- gaseous Mo(CH3)4F2: ωB97X-D3(BJ) electric dipole magnitude 2.33 D
- gaseous IrHCl3I: ωB97X-D3(BJ) electric dipole magnitude 3.30 D
- gaseous Ti(C5H4tBu)2Cl2, from the crystal with space group P212121, 4 formula units per primitive cell: rev-vdW-DF2 magnitude of the molecular dipole 4.60 D, lowest harmonic vibrational wavenumber 36 cm^-1, average Ti–Cl bond length 2.330 Å, average Ti–C bond length 2.421 Å
- gaseous Pt(CH2CHCH2)I: ωB97X-D3(BJ) electric dipole magnitude 5.32 D
- gaseous Re((CH3)3CNH)F5: ωB97X-D3(BJ) electric dipole magnitude 6.74 D
- Ta–Pb pair (neutral atoms, isolated), lowest electronic state found, positive if the Pb end is positive: scalar-relativistic r²SCAN electric dipole moment at an internuclear distance of 1 Å -5.48 D, electric dipole moment at an internuclear distance of 1.1 Å -5.79 D, electric dipole moment at an internuclear distance of 1.2 Å -3.38 D, electric dipole moment at an internuclear distance of 1.3 Å -3.52 D, electric dipole moment at an internuclear distance of 1.4 Å -3.32 D, electric dipole moment at an internuclear distance of 1.5 Å -2.94 D
- gaseous CH3SiH(CH3)PH2: ωB97X-D3(BJ) electric dipole magnitude 1.64 D
- gaseous Na(C10H20O5)(hfac) (C10H20O5 has SMILES C1COCCOCCOCCOCCO1), from the crystal with space group P-1, 2 formula units per primitive cell, an ordered model of a disordered crystal: rev-vdW-DF2 magnitude of the molecular dipole 10.15 D, lowest harmonic vibrational wavenumber 13 cm^-1, average Na–O bond length 2.450 Å
- gaseous In2(hmds)4Cl2, from the crystal with space group P-1, 2 formula units per primitive cell: rev-vdW-DF2 magnitude of the molecular dipole 0.47 D, average In–Cl bond length 2.579 Å, average In–N bond length 2.068 Å
- gaseous La(C9H15O2)3(bipy) (C9H15O2 has SMILES CC(C)C(=O)C=C([O-])C(C)C), from the crystal with space group P-1, 4 formula units per primitive cell, hypothetical packing copied from the Er analogue: rev-vdW-DF2 magnitude of the molecular dipole 6.29 D, average La–O bond length 2.452 Å, average La–N bond length 2.740 Å
- gaseous Fe(C8H9O2)2 (C8H9O2 has SMILES CCOC([O-])=C1C=CC=C1), from the crystal with space group P21/c, 4 formula units per primitive cell: rev-vdW-DF2 magnitude of the molecular dipole 2.22 D, average Fe–C bond length 2.037 Å
- gaseous MoO(OH)(SH)Cl2: ωB97X-D3(BJ) electric dipole magnitude 2.05 D
- gaseous SiMe3(hfac), name: (hexafluoroacetylacetonato)trimethylsilane: ωB97M-V without VV10//ωB97X-D3(BJ) permanent dipole moment (PDM) 2.26 D
- gaseous ZrC16H40N4Si2, the monomer of Zr2(C8H20N2Si)4 (C8H20N2Si has SMILES CC(C)[N-][Si](C)(C)[N-]C(C)C), from the crystal with space group P21/c, 4 formula units per primitive cell: rev-vdW-DF2 magnitude of the molecular dipole 0.39 D
- gaseous RhH(CH3O)(EtCp): ωB97X-D3(BJ) electric dipole magnitude 3.34 D
- gaseous V(N(CH3)2)3(NH2NH): ωB97X-D3(BJ) electric dipole magnitude 2.18 D
- gaseous W(HCOO)(OH)F4: ωB97X-D3(BJ) (remark: a species has a lower isomer) electric dipole magnitude 3.07 D
- gaseous NiH(dmap), dmap: 1-dimethylamino-2-propoxide: ωB97X-D3(BJ) electric dipole magnitude 4.65 D
- gaseous RhBr(CO)4: ωB97X-D3(BJ) electric dipole magnitude 3.92 D
- gaseous As(NEtMe)2(OH), name: bis(ethylmethylamino)(hydroxy)arsine: ωB97M-V without VV10//ωB97X-D3(BJ) permanent dipole moment (PDM) 1.90 D
- gaseous YEt2(OH), name: diethyl(hydroxo)yttrium: ωB97M-V without VV10//ωB97X-D3(BJ) permanent dipole moment (PDM) 1.93 D
- gaseous Y((CH3)3CNH)Cl2: ωB97X-D3(BJ) electric dipole magnitude 4.68 D
- gaseous Re(CH3N(CH3)NH)F5: ωB97X-D3(BJ) electric dipole magnitude 8.50 D
- gaseous Ru(SiHCl2)Cp(CO)2: ωB97X-D3(BJ) electric dipole magnitude 4.93 D